Compound & Case & Theory & Remark & Log10 of the defect's diffusivity in cm²/s (at 100 °C, Fermi level at the conduction band minimum, with trapping at charge -1) & Log10 of the defect's diffusivity in cm²/s (at 200 °C, Fermi level at the conduction band minimum, with trapping at charge -1) & Log10 of the defect's diffusivity in cm²/s (at 300 °C, Fermi level at the conduction band minimum, with trapping at charge -1) & Log10 of the defect's diffusivity in cm²/s (at 400 °C, Fermi level at the conduction band minimum, with trapping at charge -1) \\
\hline
low-density a-InGaZnO$_{4}$ (5.53 g/cm³) with interstitial H & 168-atom sample no. 7 & HSE06 + transition-state theory with r2SCAN prefactors & a learned potential made the glass; the activation energy is too high, to judge by measurements & -17.0 & -13.7 & -11.5 & -10.0 \\